[r2SCAN] InGaZnO4 (amorphous), Ga atom (bonded to 4 O; 2.39 Å from the defect) at interstitial H (charge -1; as a hydroxyl; nearest metals Ga at 2.4 Å, Zn at 2.6 Å, In at 2.8 Å, Ga at 3.1 Å and Zn at 3.3 Å) (remark: such values missed their lab check; a learned potential made the glass; metals trap two of the electrons, and in HSE06 such forms are almost never as stable as charge +1; includes a lasting rearrangement of the glass): C_Q(⁷¹Ga) = -24.6 MHz, electric field gradient asymmetry parameter = 0.86